Simulation summary

Ge on Zn's site in zinc-blende ZnSe (space group F-43m) (charge +2, no free-carrier scattering, 1e20 defects/cm³) was studied in HSE06 (partly with r²SCAN force constants) + T-matrix and Boltzmann transport (remark: the same calculation in r2SCAN missed its lab check on dopants that give free carriers; the change in the bonds probably reaches beyond the atoms calculated), where its average phonon-defect relaxation rate 1/τ at 0.5 THz, mass mismatch only equals 0.00024 ns⁻¹, its average phonon-defect relaxation rate 1/τ at 1 THz, mass mismatch only equals 0.0056 ns⁻¹, its average phonon-defect relaxation rate 1/τ at 1.5 THz, mass mismatch only equals 0.062 ns⁻¹, its average phonon-defect relaxation rate 1/τ at 2 THz, mass mismatch only equals 0.49 ns⁻¹ and its average phonon-defect relaxation rate 1/τ at 3 THz, mass mismatch only equals 0.64 ns⁻¹. Sn incorporated on the C sublattice in β-silicon carbide (charge state +2, 2 unpaired electrons, free-carrier scattering neglected, defect concentration 1 × 10²⁰ cm⁻³) was studied in r²SCAN + T-matrix and Boltzmann transport (remark: this method missed its lab check on dopants that give free carriers; leaves out scattering by the defect's spin or reorientation; rough, as its electronic state depends on the k-points), where its average phonon-defect relaxation rate 1/τ at 2 THz, mass mismatch only equals 1.2 ns⁻¹, its average phonon-defect relaxation rate 1/τ at 3 THz, mass mismatch only equals 10 ns⁻¹, its average phonon-defect relaxation rate 1/τ at 4 THz, mass mismatch only equals 79 ns⁻¹, its average phonon-defect relaxation rate 1/τ at 6 THz, mass mismatch only equals 300 ns⁻¹, its average phonon-defect relaxation rate 1/τ at 8 THz, mass mismatch only equals 83 ns⁻¹ and its average phonon-defect relaxation rate 1/τ at 12 THz, mass mismatch only equals 73 ns⁻¹. Fe incorporated on the Ga sublattice in rhombohedral indium gallium zinc oxide (space group No. 160) (ordered model, q = +1, spin moment 4 μ_B, without phonon-carrier scattering, n_def = 1×10²⁰ cm⁻³) was studied in HSE06 (partly with r²SCAN force constants) + T-matrix and Boltzmann transport (remark: the same calculation in r2SCAN missed its lab check on dopants that give free carriers; leaves out scattering by the defect's spin or reorientation; the change in the bonds probably reaches beyond the atoms calculated; the real, disordered material conducts heat much less well), where its average phonon-defect relaxation rate 1/τ at 1.5 THz, mass mismatch only equals 0.020 ns⁻¹. Within r²SCAN + T-matrix and Boltzmann transport, As incorporated on the O sublattice in baddeleyite-type hafnium oxide (threefold-coordinated O site, charge state +1, As relaxed off-site into an interstitial–vacancy-like configuration, free-carrier scattering neglected, defect concentration 1×10²⁰ cm⁻³) (remark: this method missed its lab check on dopants that give free carriers; the host's anharmonic force constants fit less well than usual) is found to have an average phonon-defect relaxation rate 1/τ at 1.5 THz, mass mismatch only of 0.18 ns⁻¹, an average phonon-defect relaxation rate 1/τ at 2 THz, mass mismatch only of 0.73 ns⁻¹, an average phonon-defect relaxation rate 1/τ at 3 THz, mass mismatch only of 19 ns⁻¹, an average phonon-defect relaxation rate 1/τ at 4 THz, mass mismatch only of 14 ns⁻¹, an average phonon-defect relaxation rate 1/τ at 6 THz, mass mismatch only of 27 ns⁻¹ and an average phonon-defect relaxation rate 1/τ at 8 THz, mass mismatch only of 42 ns⁻¹. Within PBEsol (partly with r²SCAN force constants) + T-matrix and Boltzmann transport, Cr incorporated on the In sublattice in zinc-blende indium arsenide (space group No. 216) (charge state +1, 2 unpaired electrons, free-carrier scattering neglected, defect concentration 1 × 10²⁰ cm⁻³) (remark: the same calculation in r2SCAN missed its lab check on dopants that give free carriers; leaves out scattering by the defect's spin or reorientation; the host's gap nearly or wholly closes in this functional; sensitive to a small gap between the defect's levels) is found to have an average phonon-defect relaxation rate 1/τ at 0.5 THz, mass mismatch only of 0.022 ns⁻¹, an average phonon-defect relaxation rate 1/τ at 1 THz, mass mismatch only of 0.58 ns⁻¹, an average phonon-defect relaxation rate 1/τ at 1.5 THz, mass mismatch only of 10 ns⁻¹ and an average phonon-defect relaxation rate 1/τ at 2 THz, mass mismatch only of 23 ns⁻¹. Be incorporated on the Sn sublattice in rutile tin dioxide (space group No. 136) (1×10²⁰ cm⁻³ defects in the -2 charge state, Be displaced from the lattice site on relaxation, without phonon–carrier scattering) was studied in r²SCAN + T-matrix and Boltzmann transport (remark: this method missed its lab check on dopants that give free carriers), where its average phonon-defect relaxation rate 1/τ at 1.5 THz, mass mismatch only equals 0.59 ns⁻¹, its average phonon-defect relaxation rate 1/τ at 2 THz, mass mismatch only equals 1.8 ns⁻¹, its average phonon-defect relaxation rate 1/τ at 3 THz, mass mismatch only equals 9.3 ns⁻¹, its average phonon-defect relaxation rate 1/τ at 4 THz, mass mismatch only equals 30 ns⁻¹, its average phonon-defect relaxation rate 1/τ at 6 THz, mass mismatch only equals 64 ns⁻¹ and its average phonon-defect relaxation rate 1/τ at 8 THz, mass mismatch only equals 38 ns⁻¹. Rh on Si's site in zinc-blende GeSi (space group F-43m) (ordered model, neutral, 1 unpaired electron, 1e20 defects/cm³) was studied in PBEsol (partly with r²SCAN force constants) + T-matrix and Boltzmann transport (remark: the same calculation in r2SCAN missed its lab check; leaves out scattering by the defect's spin or reorientation; rough, as its electronic state depends on the k-points; the real, disordered material conducts heat much less well), where its average phonon-defect relaxation rate 1/τ at 0.5 THz, mass mismatch only equals 0.013 ns⁻¹, its average phonon-defect relaxation rate 1/τ at 1 THz, mass mismatch only equals 0.26 ns⁻¹, its average phonon-defect relaxation rate 1/τ at 1.5 THz, mass mismatch only equals 2.2 ns⁻¹, its average phonon-defect relaxation rate 1/τ at 2 THz, mass mismatch only equals 25 ns⁻¹, its average phonon-defect relaxation rate 1/τ at 3 THz, mass mismatch only equals 26 ns⁻¹ and its average phonon-defect relaxation rate 1/τ at 4 THz, mass mismatch only equals 19 ns⁻¹. Within r²SCAN + T-matrix and Boltzmann transport, Se on O's site in β-Ga2O3 (space group C2/m) (threefold (two octahedral Ga neighbors) O site, charge +2, Se relaxed off the site, no free-carrier scattering, 1e20 defects/cm³) (remark: this method missed its lab check on dopants that give free carriers; the longest shear waves are probably too slow) is found to have an average phonon-defect relaxation rate 1/τ at 1 THz, mass mismatch only of 0.068 ns⁻¹. Within PBEsol (partly with r²SCAN force constants) + T-matrix and Boltzmann transport, B incorporated on the O sublattice in wurtzite zinc oxide (charge state +3, off-site B (interstitial–vacancy-like), free-carrier scattering neglected, defect concentration 1×10²⁰ cm⁻³) (remark: the same calculation in r2SCAN missed its lab check on dopants that give free carriers; from a small supercell, whose images affect the defect strongly; the longest shear waves are probably too slow; the force constants are rough) is found to have an average phonon-defect relaxation rate 1/τ at 0.5 THz, mass mismatch only of 7.7e-05 ns⁻¹ and an average phonon-defect relaxation rate 1/τ at 1 THz, mass mismatch only of 0.0011 ns⁻¹. Within r²SCAN + T-matrix and Boltzmann transport, a Re substitutional in diamond (carbon) (charge state +1, 2 unpaired electrons, free-carrier scattering neglected, defect concentration 1 × 10²⁰ cm⁻³) (remark: this method missed its lab check on dopants that give free carriers; leaves out scattering by the defect's spin or reorientation) is found to have an average phonon-defect relaxation rate 1/τ at 4 THz, mass mismatch only of 28 ns⁻¹, an average phonon-defect relaxation rate 1/τ at 6 THz, mass mismatch only of 1500 ns⁻¹, an average phonon-defect relaxation rate 1/τ at 8 THz, mass mismatch only of 230 ns⁻¹, an average phonon-defect relaxation rate 1/τ at 12 THz, mass mismatch only of 75 ns⁻¹, an average phonon-defect relaxation rate 1/τ at 16 THz, mass mismatch only of 54 ns⁻¹ and an average phonon-defect relaxation rate 1/τ at 24 THz, mass mismatch only of 76 ns⁻¹. Within r²SCAN + T-matrix and Boltzmann transport, Bi incorporated on the Si sublattice in β-silicon nitride (charge state -1, off-site Bi (interstitial–vacancy-like), free-carrier scattering neglected, defect concentration 1×10²⁰ cm⁻³) (remark: this method missed its lab check on dopants that give free carriers; this method makes the pure crystal's conductivity far too high) is found to have an average phonon-defect relaxation rate 1/τ at 2 THz, mass mismatch only of 9.7 ns⁻¹, an average phonon-defect relaxation rate 1/τ at 3 THz, mass mismatch only of 150 ns⁻¹, an average phonon-defect relaxation rate 1/τ at 4 THz, mass mismatch only of 510 ns⁻¹, an average phonon-defect relaxation rate 1/τ at 6 THz, mass mismatch only of 130 ns⁻¹, an average phonon-defect relaxation rate 1/τ at 8 THz, mass mismatch only of 82 ns⁻¹ and an average phonon-defect relaxation rate 1/τ at 12 THz, mass mismatch only of 72 ns⁻¹. Within HSE06 (partly with r²SCAN force constants) + T-matrix and Boltzmann transport, La on In's site in bixbyite In2O3 (space group Ia-3) (C2-symmetric In site, charge +2, no free-carrier scattering, 1e20 defects/cm³) (remark: the same calculation in r2SCAN missed its lab check on dopants that give free carriers) is found to have an average phonon-defect relaxation rate 1/τ at 0.5 THz, mass mismatch only of 0.00065 ns⁻¹, an average phonon-defect relaxation rate 1/τ at 1 THz, mass mismatch only of 0.011 ns⁻¹, an average phonon-defect relaxation rate 1/τ at 1.5 THz, mass mismatch only of 0.062 ns⁻¹, an average phonon-defect relaxation rate 1/τ at 2 THz, mass mismatch only of 0.24 ns⁻¹, an average phonon-defect relaxation rate 1/τ at 3 THz, mass mismatch only of 2.1 ns⁻¹ and an average phonon-defect relaxation rate 1/τ at 4 THz, mass mismatch only of 4.9 ns⁻¹.